At the rev-vdW-DF2 level, an ordered monolayer of the alcohol C18H38O (R-OH → RO* + H*, R = octadecyl, H* on a surface anion) on bare monoclinic ZrO2(-111) substrate (Γ = 4.51 molecules nm⁻², 2/cell) (remark: this kind of calculation missed its lab check; protons moved, so the layer isn't quite the equation's product) shows a coating thickness t (highest atom of the surface before coating to highest atom of the monolayer, H ignored) of 18.5 Å.
At the r2SCAN+rVV10 with HSE06 band edges level, Ru incorporated on the Ga sublattice (RuGa) in gallium antimonide (remark: an unsure finite-size correction; spin-orbit coupling matters here, and is left out; less sure for a partly filled d or f shell) shows a (+/0) donor level above the valence band of 0.27 eV and a donor ionization energy (+/0) of 0.61 eV.
At the DFT-PBEsol level, polar orthorhombic HfO2 (space group 29) with a cation-site Zr fraction of 25% (no applied stress, one SQS realization with cell contents Hf24Zr8O64) (remark: not checked against measurements) shows a mean optical dielectric constant of 5.23.
According to rev-vdW-DF2, Al(CH3)BrCl adsorbed on Al-terminated γ-TiAl(110) (remark: this method missed its lab check on binding energies) has a harmonic Gibbs free energy of adsorption at 10 Pa and 200 °C of -0.42 eV, a harmonic Gibbs free energy of adsorption at 10 Pa and 300 °C of -0.15 eV and a harmonic Gibbs free energy of adsorption at 10 Pa and 400 °C of 0.12 eV.
According to TASK, a stack of SiO2 on 4H-SiC(11-20) (interface ID: 2) (remark: one small model of the interface; the same calculation in HSE06 missed its lab check) has a valence band offset (VBM of 4H-SiC less that of amorphous SiO2) of 1.92 eV and a conduction band offset (CBM of amorphous SiO2 less that of 4H-SiC) of 3.62 eV.
According to HSE06-D3(BJ)//r2SCAN+rVV10, the reaction Al(acac)* + Hacac(g) → Al(acac)2* + H* (on O) at a top Al atom (originally bonded to 3 O) on clean α-Al2O3(0001) surface (periodic surface cell, 1.37 nm² in area) (remark: not checked against measurements; a state may be metastable; crowded by its periodic images) has a ligand uptake energy (negative = exothermic) of -2.64 eV.
At the r2SCAN+rVV10 level, an Ir adatom on monolayer 1H-MoS2 (free-standing, one S vacancy in the upper face) under 4% biaxial tension (as adsorbed, incident from above) shows a Bader charge of Ir of -0.39 e, an atomic moment of iridium by Hirshfeld analysis of 0.58 Bohr magnetons, a total spin magnetic moment of 1 Bohr magnetons and a shortest Ir-Mo distance of 2.50 Å.
According to DFT-r2SCAN, Li2PtSb [F-43m] (r2SCAN structure) has a ρλ at constant λ of 11.6 ×10⁻¹⁶ Ω m².